Computed values

compound & case & method & remark & result \\
\hline
Ti on Zr's site in a stack of monoclinic ZrO2(010) between TiN(001) electrodes & 2.0 Å from the electrode's outer plane at interface 1, at a site bonded to 1 N + 6 O, 9.2×10¹³ per cm² & HSE06 & one site in one model & Bader electron transfer from the defect to the electrode -0.26; titanium Bader charge 2.16 e \\
substitutional Cl at the O site in an amorphous SiO2 stack between W(110) electrodes with 1.8 extra O/nm² & distance to the outermost electrode plane 2.2 Å, interface 1, neighbours: 1 Si, 2 W, sheet density 8.8×10¹³ cm⁻² & LAK & one site in one model; the defect moves or rebonds away from this site & Bader electron transfer from the defect to the electrode -0.25; chlorine Bader charge -0.65 e \\
Ru on Hf's site in a stack of amorphous HfO2 between Ru(0001) electrodes & distance to the outermost electrode plane 2.1 Å, interface 1, neighbours: 5 O, 3 Ru, sheet density 10.5×10¹³ cm⁻² & HSE06 & one site in one model; includes another atom's leaving its site; includes a false magnetism of the electrode & Bader electron transfer from the defect to the electrode -1.12; ruthenium Bader charge 0.78 e \\
O vacancy in a stack of orthorhombic Hf0.5Zr0.5O2 between TiN(111) electrodes & distance to the outermost electrode plane 1.4 Å, interface 2, neighbours: 2 Hf, 3 Ti, sheet density 6.3×10¹³ cm⁻² & HSE06 & one site in one model; run without spin & Bader electron transfer from the defect to the electrode 0.72 \\
O vacancy in a sandwich of monoclinic HfO2(010) between W(110) electrodes & distance to the outermost electrode plane 1.3 Å, interface 2, neighbours: 1 Hf, 3 W, sheet density 9.4×10¹³ cm⁻² & r²SCAN & one site in one model & Bader electron transfer from the defect to the electrode 0.96; minimum W–W separation across the vacancy 2.71 Å \\
oxygen vacancy defect in an amorphous Al2O3 capacitor with top and bottom W(110) electrodes & in amorphous Al2O3, 8.4 Å from the outermost electrode layer at interface 2, site with 3 Al nearest neighbours, areal density 8.8×10¹³ cm⁻² & HSE06 & one site in one model; unstable Bader basins & Bader electron transfer from the defect to the electrode 0.59 \\
TiN(001)/m-HfO2(010)/TiN(001) stack with an interstitial C & at interface 1, 2.1 Å away from the last atomic plane of the electrode, 9.4×10¹³ cm⁻² & LAK & one site in one model; the defect moves or rebonds away from this site; includes another atom's leaving its site & Bader electron transfer from the defect to the electrode -1.68; carbon Bader charge -1.88 e \\
F_i in an amorphous-SiO2 stack bounded by Ru(0001) electrodes, with 1.1 more O atoms per nm² & distance 8.2 Å to the electrode's outermost atomic plane, interface 1, in the a-SiO2 layer, 10.5×10¹³ cm⁻² & LAK & one site in one model; includes another atom's leaving its site & Bader electron transfer from the defect to the electrode -0.37; fluorine Bader charge -0.88 e \\
O vacancy in amorphous HfO2 stack with TaN(001) electrodes and 4.8 extra O per nm² & in amorphous HfO2, 3.8 Å from the outermost electrode layer at interface 2, site with 3 Hf nearest neighbours, areal density 8.0×10¹³ cm⁻² & r²SCAN & one site in one model & Bader electron transfer from the defect to the electrode 0.95; minimum Hf–Hf separation across the vacancy 3.35 Å \\
O vacancy in a sandwich of monoclinic HfO2(010) between Pt(111) electrodes & 4.5 angstrom from the electrode's outer atomic plane at interface no. 2, inside monoclinic HfO2, bonding partners 3 Hf, 9.4×10¹³ per square centimetre & LAK & one site in one model; run without spin & Bader electron transfer from the defect to the electrode 0.92 \\
F on O's site in a stack of amorphous Al2O3 between Pt(111) electrodes & 2.5 Å from the electrode's outer plane at interface 1, at a site bonded to 2 Al + 1 Pt, 9.9×10¹³ per cm² & HSE06 & one site in one model; run without spin & Bader electron transfer from the defect to the electrode 0.42; fluorine Bader charge -0.93 e \\
interstitial H in a stack of amorphous HfO2 and amorphous SiO2 between TiN(001) electrodes with 1.7 more O per nm² & 1.0 Å from the electrode's outer plane at interface 1 (with the amorphous HfO2), 8.6×10¹³ per cm² & LAK & one site in one model & Bader electron transfer from the defect to the electrode 0.36; hydrogen Bader charge 0.41 e \\
one N atom replacing O in a Mo(110)/m-HfO2(010)/Mo(110) heterostructure enriched in O by 5.6 atoms/nm² & distance to the outermost electrode plane 1.7 Å, interface 1, neighbours: 2 Hf, 1 Mo, sheet density 9.4×10¹³ cm⁻² & PBEsol & one site in one model & Bader electron transfer from the defect to the electrode -0.26; nitrogen Bader charge -1.43 e \\
La on Al's site in a stack of amorphous Al2O3 between Ru(0001) electrodes & 2.8 Å from the electrode's outer plane at interface 1, at a site bonded to 3 O + 2 Ru, 10.5×10¹³ per cm² & LAK & one site in one model; the defect moves or rebonds away from this site; includes another atom's leaving its site & Bader electron transfer from the defect to the electrode 0.05; lanthanum Bader charge 2.05 e \\
interstitial O in a stack of amorphous Al2O3 sandwiched between Mo(110) electrodes, with an excess of 6.2 O per nm² & at interface 1, 1.4 Å away from the last atomic plane of the electrode, 8.9×10¹³ cm⁻² & PBEsol & one site in one model; the defect moves or rebonds away from this site & Bader electron transfer from the defect to the electrode -0.94; oxygen Bader charge -1.31 e \\
interstitial H in a stack of orthorhombic Hf0.5Zr0.5O2 between W(001) electrodes with 6.0 more O per nm² & at interface 2, 0.9 Å away from the last atomic plane of the electrode, 7.5×10¹³ cm⁻² & r²SCAN & one site in one model & Bader electron transfer from the defect to the electrode -0.35; minimum bond length at the H atom (H–W bond) 1.87 Å; hydrogen Bader charge -0.46 e \\
Y on Si's site in a stack of amorphous SiO2 between Mo(110) electrodes with 1.8 more O per nm² & 3.9 Å from the electrode's outer plane at interface 1, in the amorphous SiO2, at a site bonded to 4 O, 8.9×10¹³ per cm² & r²SCAN & one site in one model; the defect moves or rebonds away from this site & Bader electron transfer from the defect to the electrode -0.42; minimum bond length at the Y atom (Y–O bond) 2.09 Å; yttrium Bader charge 2.27 e \\
interstitial O atom in a TiN(001)/amorphous Ta2O5/TiN(001) structure with 5.2 O/nm² added & at interface 2, 1.8 Å away from the last atomic plane of the electrode, 8.6×10¹³ cm⁻² & LAK & one site in one model; includes another atom's leaving its site & Bader electron transfer from the defect to the electrode -1.40; oxygen Bader charge -1.07 e \\